Calculated properties

DFT (PBEsol) gives Zr4CuLiSb6 (space group I-42m) (uniaxially strained by -3% along [110]) (remark: doubtful) an energy relative to the unstrained cell of 4.513 meV/atom. SevenNet-0+D3(BJ) (machine-learned potential) predicts that PtHfSe4 (space group P2/m) (+2.4% (100) biaxial strain) has an energy relative to the unstrained cell of 6.250 meV/atom and a mean in-plane stress, positive in tension of 1.899 GPa. r2SCAN meta-GGA gives Pb4SeSTe2 (space group P4/mmm) ([001], [110] shear strain component = +1.5%) an energy relative to the unstrained cell of 0.376 meV/atom and a shear stress of 0.252 GPa. PET-OMat-S+D3(BJ) (machine-learned potential) predicts that Se (space group P3_121) (-1.5% (0001) biaxial strain) has an energy relative to the unstrained cell of 1.163 meV/atom and a mean in-plane stress, positive in tension of -0.478 GPa. PET-OMat-S+D3(BJ) (machine-learned potential) predicts that pyrite-type MgTe2 (-0.75% (111) biaxial strain) has an energy relative to the unstrained cell of 0.921 meV/atom and a mean in-plane stress, positive in tension of -0.695 GPa. r²SCAN+rVV10 predicts that hexagonal Ge2Bi2Te5 (space group P-3m1) (under biaxial strain of -1.5% in the (0001) plane, other dimensions fixed) has an energy relative to the unstrained cell of 4.858 meV/atom and a mean in-plane stress, positive in tension of -1.623 GPa. Stillinger-Weber (force field) predicts that ZnCdSSe (space group Cm) (-3% (010) biaxial strain) has an energy relative to the unstrained cell of 17.89 meV/atom and a mean in-plane stress, positive in tension of -4.096 GPa. Stillinger-Weber (force field) predicts that a sheet of WMoS4 (+3% uniaxial strain in its plane, at right angles to a shortest lattice vector) has an energy relative to the unstrained cell of 8.366 meV/atom and a uniaxial stress, positive in tension of 3.125 N/m. DFT-LDA predicts that BN (space group Fmm2) (+1.5% (010) biaxial strain) has an energy relative to the unstrained cell of 12.49 meV/atom and a mean in-plane stress, positive in tension of 16.15 GPa. PET-OMAD-S (machine-learned potential) predicts that Al2GaInN4 (space group P3m1) (uniaxially strained by -0.5% along [1-100]) has an energy relative to the unstrained cell of 0.235 meV/atom and a uniaxial stress, positive in tension of -1.221 GPa. CHGNet 0.3.0 (machine-learned potential) predicts that ZnMnTe2 (space group R-3m) (uniaxially strained by +1.6% along [0001]) has an energy relative to the unstrained cell of 0.530 meV/atom and a uniaxial stress, positive in tension of 0.440 GPa. PET-OMAD-S (machine-learned potential) gives WS2 (space group P2_1/c) (uniaxially strained by -3% along [001]) an energy relative to the unstrained cell of 5.777 meV/atom and a uniaxial stress, positive in tension of -4.433 GPa. MEAM (force field) gives CuCo4 (space group Cm) (uniaxially strained by -1% along [100]) an energy relative to the unstrained cell of 0.806 meV/atom and a uniaxial stress, positive in tension of -2.291 GPa. PET-MAD-S 1.6+D3(BJ) (machine-learned potential) predicts that PtS2 (space group P-3m1) (uniaxially strained by -0.8% along [1-100]) (remark: doubtful: it relaxed to a cell whose proportions differ from the given one's by over 8%) has an energy relative to the unstrained cell of 0.425 meV/atom and a uniaxial stress, positive in tension of -0.966 GPa. PET-MAD-S 1.6+D3(BJ) (machine-learned potential) gives Mo2Se3Te (space group P3m1) (-1.6% biaxial strain in the (0001) plane) an energy relative to the unstrained cell of 5.646 meV/atom and a mean in-plane stress, positive in tension of -2.703 GPa. PBE+D3 gives GaBaGeH (space group P3m1) (+4.5% (11-20) biaxial strain) an energy relative to the unstrained cell of 23.05 meV/atom and a mean in-plane stress, positive in tension of 3.339 GPa. PET-MAD-S 1.6 (machine-learned potential) gives BiCu (space group P6_3/mmc) (uniaxially strained by +2.4% along [1-100]) an energy relative to the unstrained cell of 2.731 meV/atom and a uniaxial stress, positive in tension of 1.706 GPa. r²SCAN+rVV10 gives CoPd3Si4 (space group Pm) (+2.4% biaxial strain in the (001) plane) (remark: doubtful: it includes the strain energy of another functional's geometry) an energy relative to the unstrained cell of 11.52 meV/atom. MACE-MPA-0 (machine-learned potential) gives Al4Mo3Ti3 (space group Amm2) ([001], [100] shear strain component = +2.25%) an energy relative to the unstrained cell of 2.307 meV/atom and a shear stress of 2.068 GPa. r2SCAN meta-GGA gives TlBiS2 (space group R-3m) (-3.6% uniaxial strain along [11-20]) an energy relative to the unstrained cell of 6.802 meV/atom and a uniaxial stress, positive in tension of -2.203 GPa. SevenNet-0 (machine-learned potential) predicts that a two-dimensional crystal of VSSe (biaxially strained in plane by +0.5%) has an energy relative to the unstrained cell of 0.213 meV/atom and a mean in-plane stress, positive in tension of 0.216 N/m. DFT (PBEsol) gives ZrTiO4 (space group I-4m2) (+2% biaxial strain in the (001) plane) an energy relative to the unstrained cell of 8.104 meV/atom and a mean in-plane stress, positive in tension of 5.259 GPa. r²SCAN+D3(BJ)-ATM predicts that TiZrCaSrO6 (space group P-42c) (uniaxially strained by -1% along [001]) has an energy relative to the unstrained cell of 1.257 meV/atom and a uniaxial stress, positive in tension of -3.270 GPa. PBE+D3(BJ) predicts that GaBNAs (space group P-6m2) (+2% axial strain along [11-20] at fixed cross-section) has an energy relative to the unstrained cell of 7.198 meV/atom and a uniaxial stress, positive in tension of 7.179 GPa.